Simulation summary

## Ir(111) (clean surface), surface Ir atom (bonded to 9 Ir, and to 2 C of the adsorbate; 0.2 Å above the adsorbate-free surface's top heavy atom) beside intact adsorbed (1,3-cyclohexadiene)(methylcyclopentadienyl)iridium, coverage 0.98 × 10¹⁴ cm⁻²
RPBE ΔSCF on r2SCAN+rVV10 geometries results
remark: its lab check passed, but had no case like this; partly dissociated, with a bond stretched by over 18%
EB(Ir 4f7/2) (EF = 0, calibrated to one experimental line): 60.65 eV
Ir 4f7/2 chemical shift referenced to the substrate's own Ir 4f7/2 line: -0.15 eV